First-principles data

## amorphous 4:1:1 indium-gallium-zinc oxide, In atom (bonded to 5 O; 3.99 Å from the defect) at an O vacancy (charge 0; the missing O was bonded to 4 In; nearest metals In at 2.0 Å, In at 2.1 Å, In at 2.5 Å, In at 2.7 Å and Ga at 3.4 Å)
LAK on r2SCAN geometries results
remark: such values missed their lab check, which had only other elements; a learned potential made the glass
¹¹⁵In C_Q: 309 MHz

## amorphous InZnO_x (In/Zn = 5/1), In atom (bonded to 5 O at 2.06 to 2.23 Å), defect-free, quenched sample 7
r2SCAN with semicore states results
remark: such values missed their lab check, which had only other elements; a learned potential made the glass
¹¹⁵In C_Q: 200 MHz

## amorphous InZnO_x (In/Zn = 1/3), In atom (bonded to 5 O; to 6 O without the defect; 2.66 Å from the defect) at an O vacancy (charge 0; the missing O was bonded to 3 In and 1 Zn; nearest metals In at 1.8 Å, In at 2.0 Å, Zn at 2.5 Å, In at 2.7 Å and In at 3.5 Å)
LAK on r2SCAN geometries results
remark: such values missed their lab check, which had only other elements; a learned potential made the glass; it may ionize in a larger cell
¹¹⁵In C_Q: 212 MHz

## amorphous 2:3:1 indium-gallium-zinc oxide, In atom (bonded to 6 O; 3.91 Å from the defect) at interstitial H (charge -1; as a hydroxyl; nearest metals Zn at 2.2 Å, In at 2.4 Å, In at 2.6 Å, In at 2.8 Å and Ga at 3.3 Å)
LAK on r2SCAN geometries results
remark: such values missed their lab check, which had only other elements; a learned potential made the glass; metals trap two of the electrons, and in HSE06 such forms are almost never as stable as charge +1
¹¹⁵In C_Q: -155 MHz

## amorphous In-Ga oxide (In:Ga = 1:1), In atom (bonded to 6 O; 3.06 Å from the defect) at interstitial H (charge -1; as a hydroxyl; nearest metals Ga at 2.6 Å, In at 2.7 Å, In at 2.9 Å, In at 2.9 Å and Ga at 2.9 Å)
r2SCAN meta-GGA results
remark: such values missed their lab check, which had only other elements; a learned potential made the glass; metals trap two of the electrons, and in HSE06 such forms are almost never as stable as charge +1
¹¹⁵In C_Q: -159 MHz
EFG tensor asymmetry: 0.11

## amorphous InZnO_x (In/Zn = 2/1), In atom (bonded to 5 O and 1 H; to 5 O without the defect; 1.82 Å from the defect) at interstitial H (charge -1; as H on metal; nearest metals In at 1.8 Å, In at 1.8 Å, In at 3.2 Å, In at 3.5 Å and In at 3.6 Å)
HSE06 on r2SCAN geometries results
remark: such values missed their lab check, which had only other elements; a learned potential made the glass; usually not the lowest form at this charge; includes a lasting rearrangement of the glass
¹¹⁵In C_Q: 199 MHz

## amorphous InGaO_x (In/Ga = 3/1), In atom (bonded to 7 O at 2.14 to 2.58 Å), defect-free, quenched sample 5
r2SCAN with semicore states results
remark: such values missed their lab check, which had only other elements; a learned potential made the glass
¹¹⁵In C_Q: -69 MHz

## amorphous In-Ga oxide (In:Ga = 2:1), In atom (neighbours O at 2.07, 2.11, 2.15, 2.15 and 2.16 Å; nearest metal Ga at 3.03 Å; 2.21 Å from the defect) at an O vacancy (charge +2; the missing O was bonded to 4 In; nearest metals In at 2.2 Å, In at 2.4 Å, In at 2.6 Å, In at 2.7 Å and In at 3.5 Å)
LAK on r2SCAN geometries results
remark: such values missed their lab check, which had only other elements; a learned potential made the glass
¹¹⁵In C_Q: 275 MHz
EFG tensor asymmetry: 0.67